Calculated properties

Crystal	System	Method	Remark	Result
polar orthorhombic (Pca21) HfO2 with La on 6.25% of the cation sites, Ce on 3.12% of the cation sites and compensating vacancies on 1.56% of the O sites	stress-free, one quasi-random Hf29La2CeO63 cell, single domain, axis 1 the long one and 3 along the polarization as counted from fluorite	r²SCAN+rVV10	not checked against measurements	elastic constant C11 363 GPa; elastic constant C22 373 GPa; elastic constant C33 377 GPa; elastic constant C23 130 GPa; elastic constant C13 116 GPa; elastic constant C12 142 GPa
Yb-doped polar orthorhombic ZrO2 (Pca2₁) with Yb on 6.25% of cation sites and charge-compensating vacancies on 1.56% of O sites	at zero stress, single quasirandom Zr30Yb2O63 supercell without domain walls, tensor axes: 1 long axis, 3 along P (P = 0 in fluorite)	PBEsol	not checked against measurements	elastic constant C11 350 GPa; elastic constant C22 365 GPa; elastic constant C33 361 GPa; elastic constant C23 125 GPa; elastic constant C13 114 GPa; elastic constant C12 145 GPa
Be-Sn co-doped wurtzite GaN with 16.7% Be and 16.7% Sn on the cation sites	fully relaxed, single Ga32Be8Sn8N48 SQS, single domain	r2SCAN	not checked against measurements	elastic constant C11 333 GPa; elastic constant C12 120 GPa; elastic constant C13 93 GPa; elastic constant C33 354 GPa; elastic constant C44 91 GPa
silicon-doped wurtzite Al0.67Sc0.33N (18.8% of the cation sites) with 6.25% compensating cation vacancies	fully relaxed, single Al20Sc16Si9N48 SQS, single domain	r2SCAN	not checked against measurements	elastic constant C11 290 GPa; elastic constant C12 141 GPa; elastic constant C13 116 GPa; elastic constant C33 197 GPa; elastic constant C44 101 GPa
polar o-HfO2 co-doped on the cation sublattice with Al (6.25%) and Ta (6.25%)	(001) film with εxx = εyy = 0% in the film plane, one quasirandom Hf28Al2Ta2O64 supercell, monodomain, index 1 for the long axis, index 3 for the polarization direction relative to fluorite	r²SCAN+rVV10	not checked against measurements	elastic constant C11 352 GPa; elastic constant C22 405 GPa; elastic constant C33 407 GPa; elastic constant C23 134 GPa; elastic constant C13 101 GPa; elastic constant C12 132 GPa
hexagonal wurtzite AlN with a cation-site Zn fraction of 2.08% and an anion-site O fraction of 2.08%	fully relaxed, single Al47ZnN47O SQS, single domain	LDA	not checked against measurements	elastic constant C11 390 GPa; elastic constant C12 142 GPa; elastic constant C13 112 GPa; elastic constant C33 368 GPa; elastic constant C44 113 GPa
polar Pca2₁ phase of HfO2 with 6.25 cat.% Si	(001) film with εxx = εyy = -1% in the film plane, one quasirandom Hf30Si2O64 supercell, monodomain, index 1 for the long axis, index 3 for the polarization direction relative to fluorite	PBEsol	not checked against measurements	elastic constant C11 346 GPa; elastic constant C22 388 GPa; elastic constant C33 399 GPa; elastic constant C23 143 GPa; elastic constant C13 106 GPa; elastic constant C12 148 GPa
Sr-doped polar orthorhombic Hf0.5Zr0.5O2 (Pca2₁) with Sr on 9.38% of cation sites and charge-compensating vacancies on 4.69% of O sites	at zero stress, single quasirandom Zr15Hf14Sr3O61 supercell without domain walls, tensor axes: 1 long axis, 3 along P (P = 0 in fluorite)	r²SCAN+rVV10	not checked against measurements	elastic constant C11 312 GPa; elastic constant C22 339 GPa; elastic constant C33 347 GPa; elastic constant C23 124 GPa; elastic constant C13 118 GPa; elastic constant C12 134 GPa
wurtzite Al0.75Sc0.25N with Zn on 4.17% of the cation sites and Hf on 4.17% of the cation sites	stress-free, one quasi-random Al32Sc12Hf2Zn2N48 cell, single domain	LDA	not checked against measurements	elastic constant C11 312 GPa; elastic constant C12 155 GPa; elastic constant C13 139 GPa; elastic constant C33 211 GPa; elastic constant C44 96 GPa
wurtzite AlN doped with 20.8% B on the cation sites	fully relaxed, single Al38B10N48 SQS, single domain	HSE06	not checked against measurements	elastic constant C11 449 GPa; elastic constant C12 152 GPa; elastic constant C13 125 GPa; elastic constant C33 416 GPa; elastic constant C44 138 GPa
Er-doped polar orthorhombic HfO2 (Pca2₁) with Er on 6.25% of cation sites and charge-compensating vacancies on 1.56% of O sites	(001) film with εxx = εyy = 0% in the film plane, one quasirandom Hf30Er2O63 supercell, monodomain, index 1 for the long axis, index 3 for the polarization direction relative to fluorite	r2SCAN	not checked against measurements	elastic constant C11 368 GPa; elastic constant C22 397 GPa; elastic constant C33 396 GPa; elastic constant C23 130 GPa; elastic constant C13 111 GPa; elastic constant C12 144 GPa
polar Pca2₁ phase of HfO2 with 12.5 cat.% Ce	at zero stress, single quasirandom Hf28Ce4O64 supercell without domain walls, tensor axes: 1 long axis, 3 along P (P = 0 in fluorite)	r²SCAN+rVV10	not checked against measurements	elastic constant C11 375 GPa; elastic constant C22 397 GPa; elastic constant C33 388 GPa; elastic constant C23 139 GPa; elastic constant C13 122 GPa; elastic constant C12 153 GPa
wurtzite ZnO doped with 25% Ca on the cation sites	(0001) layer biaxially strained by -1%, one quasi-random Zn36Ca12O48 structure, one polar domain	PBEsol	not checked against measurements	elastic constant C11 167 GPa; elastic constant C12 110 GPa; elastic constant C13 100 GPa; elastic constant C33 150 GPa; elastic constant C44 30 GPa
Mg-Nb co-doped wurtzite GaN with 8.33% Mg and 4.17% Nb on the cation sites	fully relaxed, single Ga42Mg4Nb2N48 SQS, single domain	LDA	not checked against measurements	elastic constant C11 334 GPa; elastic constant C12 134 GPa; elastic constant C13 105 GPa; elastic constant C33 355 GPa; elastic constant C44 87 GPa
Ge-doped polar orthorhombic (Pca2_1) Hf0.5Zr0.5O2 with Ge on 6.25% of the cation sites and uncompensated vacancies on 1.56% of the O sites	at zero stress, single quasirandom Hf15Zr15Ge2O63 supercell without domain walls, tensor axes: 1 long axis, 3 along P (P = 0 in fluorite)	r²SCAN+rVV10	not checked against measurements	elastic constant C11 346 GPa; elastic constant C22 369 GPa; elastic constant C33 362 GPa; elastic constant C23 121 GPa; elastic constant C13 100 GPa; elastic constant C12 130 GPa
wurtzite ZnO doped with 25% Mg on the cation sites	fully relaxed, single Zn36Mg12O48 SQS, single domain	LDA	not checked against measurements	elastic constant C11 215 GPa; elastic constant C12 131 GPa; elastic constant C13 117 GPa; elastic constant C33 215 GPa; elastic constant C44 41 GPa
polar Pca2₁ phase of Hf0.5Zr0.5O2 with 18.8 cat.% Ti	at zero stress, single quasirandom Hf13Zr13Ti6O64 supercell without domain walls, tensor axes: 1 long axis, 3 along P (P = 0 in fluorite)	PBEsol	not checked against measurements	elastic constant C11 246 GPa; elastic constant C22 351 GPa; elastic constant C33 341 GPa; elastic constant C23 100 GPa; elastic constant C13 49 GPa; elastic constant C12 82 GPa
wurtzite AlN with Ga on 66.7% of the cation sites	stress-free, one quasi-random Ga32Al16N48 cell, single domain	r²SCAN+rVV10	not checked against measurements	elastic constant C11 378 GPa; elastic constant C12 138 GPa; elastic constant C13 100 GPa; elastic constant C33 405 GPa; elastic constant C44 103 GPa
wurtzite ZnO doped with 41.7% Mg on the cation sites	fully relaxed, single Zn28Mg20O48 SQS, single domain	r²SCAN+rVV10	not checked against measurements	elastic constant C11 207 GPa; elastic constant C12 122 GPa; elastic constant C13 108 GPa; elastic constant C33 189 GPa; elastic constant C44 44 GPa
wurtzite GaN with Sc on 66.7% of the cation sites	stress-free, one quasi-random Sc32Ga16N48 cell, single domain	r2SCAN	not checked against measurements	elastic constant C11 257 GPa; elastic constant C12 172 GPa; elastic constant C13 121 GPa; elastic constant C33 144 GPa; elastic constant C44 117 GPa
Na-Al co-doped wurtzite ZnO with 8.33% Na and 8.33% Al on the cation sites	fully relaxed, single Zn40Na4Al4O48 SQS, single domain	r²SCAN+rVV10	not checked against measurements	elastic constant C11 193 GPa; elastic constant C12 118 GPa; elastic constant C13 105 GPa; elastic constant C33 188 GPa; elastic constant C44 36 GPa
wurtzite AlN with Sr on 8.33% of the cation sites and Zr on 8.33% of the cation sites	stress-free, one quasi-random Al40Sr4Zr4N48 cell, single domain	HSE06	not checked against measurements	elastic constant C11 315 GPa; elastic constant C12 133 GPa; elastic constant C13 113 GPa; elastic constant C33 292 GPa; elastic constant C44 95 GPa
wurtzite AlN doped with 27.1% Sc on the cation sites	fully relaxed, single Al35Sc13N48 SQS, single domain	r²SCAN+rVV10	-	elastic constant C11 327 GPa; elastic constant C12 148 GPa; elastic constant C13 131 GPa; elastic constant C33 242 GPa; elastic constant C44 104 GPa
polar Pca2₁ phase of Hf0.5Zr0.5O2 with 6.25 cat.% Ge	(111) film with εxx = εyy = -2% in the film plane, one quasirandom Hf15Zr15Ge2O64 supercell, monodomain, index 1 for the long axis, index 3 for the polarization direction relative to fluorite	r2SCAN	not checked against measurements	elastic constant C11 335 GPa; elastic constant C22 396 GPa; elastic constant C33 398 GPa; elastic constant C23 138 GPa; elastic constant C13 105 GPa; elastic constant C12 136 GPa
wurtzite Al0.67Sc0.33N doped with 2.08% Y on the cation sites	fully relaxed, single Al31Sc16YN48 SQS, single domain	r2SCAN	not checked against measurements	elastic constant C11 304 GPa; elastic constant C12 145 GPa; elastic constant C13 131 GPa; elastic constant C33 207 GPa; elastic constant C44 101 GPa
wurtzite ZnO doped with 66.7% Mg on the cation sites	(0001) layer biaxially strained by +1%, one quasi-random Mg32Zn16O48 structure, one polar domain	LDA	not checked against measurements	elastic constant C11 205 GPa; elastic constant C12 116 GPa; elastic constant C13 109 GPa; elastic constant C33 135 GPa; elastic constant C44 54 GPa
Mg-Ti co-doped wurtzite AlN with 16.7% Mg and 16.7% Ti on the cation sites	(0001) layer biaxially strained by -1%, one quasi-random Al32Mg8Ti8N48 structure, one polar domain	LDA	not checked against measurements	elastic constant C11 336 GPa; elastic constant C12 154 GPa; elastic constant C13 129 GPa; elastic constant C33 274 GPa; elastic constant C44 92 GPa
Ca-Si co-doped wurtzite AlN with 25% Ca and 25% Si on the cation sites	fully relaxed, single Al24Ca12Si12N48 SQS, single domain	HSE06	not checked against measurements	elastic constant C11 275 GPa; elastic constant C12 125 GPa; elastic constant C13 106 GPa; elastic constant C33 259 GPa; elastic constant C44 87 GPa
wurtzite GaN doped with 16.7% Gd on the cation sites	(0001) layer biaxially strained by -1%, one quasi-random Ga40Gd8N48 structure, one polar domain	r2SCAN	not checked against measurements	elastic constant C11 292 GPa; elastic constant C12 138 GPa; elastic constant C13 113 GPa; elastic constant C33 301 GPa; elastic constant C44 71 GPa
wurtzite Al0.75Sc0.25N doped with 8.33% B on the cation sites	(0001) layer biaxially strained by -3%, one quasi-random Al32Sc12B4N48 structure, one polar domain	r²SCAN+rVV10	not checked against measurements	elastic constant C11 332 GPa; elastic constant C12 164 GPa; elastic constant C13 129 GPa; elastic constant C33 318 GPa; elastic constant C44 79 GPa
orthorhombic Pca2₁ Hf0.5Zr0.5O2	(011) film with εxx = εyy = +2% in the film plane, one quasirandom Hf16Zr16O64 supercell, monodomain, index 1 for the long axis, index 3 for the polarization direction relative to fluorite	r2SCAN	not checked against measurements	elastic constant C11 240 GPa; elastic constant C22 365 GPa; elastic constant C33 366 GPa; elastic constant C23 109 GPa; elastic constant C13 54 GPa; elastic constant C12 85 GPa
hexagonal wurtzite Al0.67Sc0.33N with a cation-site Ca fraction of 2.08% and an anion-site O fraction of 2.08%	fully relaxed, single Al31Sc16CaN47O SQS, single domain	PBEsol	not checked against measurements	elastic constant C11 288 GPa; elastic constant C12 148 GPa; elastic constant C13 132 GPa; elastic constant C33 173 GPa; elastic constant C44 96 GPa